{"formula": "RePbO4Cl", "sg": "P63/m", "xc": "HSE06 hybrid DFT", "calculated band gap [eV]": 4.21}